Calculated properties

| formula | space group | theory | result |
|---|---|---|---|
| TlSeO4 | R-3, no. 148 | r2SCAN with spin–orbit coupling | valence spin splitting 0.00 meV; valence spin splitting coefficient α 0.00 eV Å; conduction spin splitting 0.00 meV; conduction spin splitting coefficient α 0.00 eV Å |
| Cs4TlI5 | I4 | r2SCAN+rVV10 | mean Bader charge (Cs) 0.81 e; mean Bader charge (Tl) 0.61 e; mean Bader charge (I) -0.77 e |
| Ru2AlSi | P4/mmm, no. 123 | r²SCAN | states at the Fermi level per eV per atom of its element (Ru 4d) 0.67; states at the Fermi level per eV per atom of its element (Al 3p) 0.098; states at the Fermi level per eV per atom of its element (Si 3p) 0.096 |
| PbCrReO6 | P312, no. 149 | HSE | sizes of the largest moments within atomic spheres (Cr) 2.42 μB |
| Ba2ZnV2O8 | P2_1/c, no. 14 | r²SCAN | energy above hull 0.0 meV/atom; cohesive energy 5.73 eV/atom; density 4.79 g/cm³ |
| Y3Zn4In2 | C2/m, no. 12 | r²SCAN | nearest neighbours (Zn–Zn) 2.50 Å; nearest neighbours (Zn–In) 2.69 Å; nearest neighbours (Y–Zn) 3.01 Å |
| RuHBr4 | C2/c, no. 15 | r2SCAN+rVV10 | net moment 0.00 μB/atom |
| La2Pd4Ga5 | Fmmm, no. 69 | r²SCAN | interband ε2 (3 eV) 11; interband ε2 (5 eV) 8.6 |
| Mn2FeReO6 | P2_1/c, no. 14 | r2SCAN+U | calculated least direct gap 0.26 eV; calculated band gap with spin-orbit coupling 0.10 eV |
| C14H9ClN2O2 | P2_1, no. 4 | HSE | calculated band gap 3.82 eV |
| BaGe2 | P4_332, no. 212 | r²SCAN | distance to the next valence band 0.46 eV |
| Ba3H5I | Cmcm, no. 63 | HSE | calculated least direct gap 3.64 eV; calculated band gap with spin-orbit coupling 3.47 eV; calculated least direct gap with spin-orbit coupling 3.64 eV |
| Rb3NaCu2Cl8 | C2/m, no. 12 | r2SCAN+rVV10 | nearest neighbours (Cu–Cl) 2.16 Å; nearest neighbours (Na–Cl) 2.68 Å; nearest neighbours (Rb–Cl) 3.13 Å |
| C10H10N8Ni | P-1 | r2SCAN+rVV10 | field gradient Vzz (Ni) -2.95 ×10²¹ V/m²; field gradient's asymmetry (Ni) 0.21; quadrupole coupling size (Ni) 11.6 MHz; highest NQR line (Ni) 5.82 MHz |
| Hf6Cu7Zn16 | Fm-3m, no. 225 | r²SCAN | permittivity at 633 nm (ε1) -4.2; permittivity at 633 nm (ε2) 19 |
| C10H10AgClN4O4S | P21212 | r2SCAN+rVV10 shifted to the HSE06 gap | refractive index at 589 nm (along a) 1.80; refractive index at 589 nm (along b) 1.79; refractive index at 589 nm (along c) 1.88 |